First-principles data

Q: What does r2SCAN meta-GGA give for a (101)-oriented surface of orthorhombic AlIrY [Pnma]?
A: The work function is 3.21 eV.

Task: estimate the r2SCAN meta-GGA result for rhombohedral Zr3N [R-3c].
Answer: shear modulus 69 GPa and Young's modulus 179 GPa

Q: What does DFT (PBEsol) give for a (010)-oriented surface of orthorhombic NiLa2 [Pnma] (NM calculation)?
A: The work function is 2.74 eV.

Task: estimate the r²SCAN+rVV10 result for orthorhombic Cd2MgS3 [Cmc2_1] (remark: no self-trapped carrier was found).
Answer: hole self-trapping energy 0.00 eV

Task: estimate the r2SCAN meta-GGA result for triclinic Zr7CuO16 [P1].
Answer: net moment 0.00 μB per atom

Task: estimate the the study of adsorption in HSE06 (starting from r²SCAN+rVV10's structures) result for a (10-1)-oriented surface of monoclinic Sn4Te3S [P2/c].
Answer: adsorption energy of O by HSE06 1.53 eV, adsorption energy of S by HSE06 0.51 eV and adsorption energy of O less that of S by HSE06 1.02 eV

Task: estimate the r²SCAN, harmonic result for tetragonal IrHf2N2 [I4/mmm].
Answer: lowest optical phonon at Γ (negative if imaginary) by r2SCAN 110 cm⁻¹, highest phonon at Γ without the LO shift by r2SCAN 704 cm⁻¹, lowest phonon among the waves that double the cell (negative if imaginary) by r2SCAN 71 cm⁻¹, most imaginary phonon (negative, or 0 if there is none) by r2SCAN 0 cm⁻¹, top of the phonon spectrum by r2SCAN 704 cm⁻¹ and mean phonon frequency by r2SCAN 301 cm⁻¹

Q: What does OFR2 give for CsCl-type ZnMn?
A: The largest atomic moment is 3.51 μB, the magnetisation is 0.00 T, the size of the spin polarisation at Fermi level is 0.00 % and the lead of parallel spins over the best other order is -8 meV per magnetic atom.
When Mn0.50Zn0.50 (alloy, β1, CsCl type, Pm-3m) is measured, the ordered moment is 3.4 μB (for Mn, canted, total Mn moment, neutron diffraction).

Task: estimate the r2SCAN meta-GGA result for rhombohedral La4SeS2 [R-3m].
Answer: volume 29.4 Å³ per atom

Task: estimate the r2SCAN meta-GGA result for La2Au3In5 [Cmc21].
Answer: net moment 0.00 μB per atom

Q: What does r2SCAN meta-GGA give for monoclinic ZnCsF4 [C2/c]?
A: The net moment is 0.00 μB per atom.

Task: estimate the r2SCAN meta-GGA result for tetragonal Zn2Au9Sr [I4_1/amd].
Answer: density 14.56 g/cm³, energy above competing phases 16 meV/atom, cohesive energy 3.25 eV/atom and states at Fermi level 0.31 per eV per atom

Task: estimate the r2SCAN meta-GGA result for Y3Sc5O12 [Ia-3d].
Answer: shear modulus 66 GPa and Young's modulus 171 GPa

Q: What does an optimally tuned hybrid (PBE-based) give for triclinic Ga16Bi8TeS31 [P1]?
A: The tuned share of exact exchange at short range is 24.6 % and the spread of the Wannier function that it's tuned on is 3.16 Å².

Task: estimate the the study of a defect (r²SCAN, along one configuration coordinate) result for Bi_Si in X2 phase Y2SiO5.
Answer: width of the defect's emission band at half its height, at 300 K 0.70 eV and defect's Huang-Rhys factor 20.2

Q: What does the study of doping limits (r²SCAN+rVV10, against HSE06's band edges) give for rhombohedral CdIBr [R3m]?
A: The n-type doping limit below the conduction-band bottom is 0.43 eV.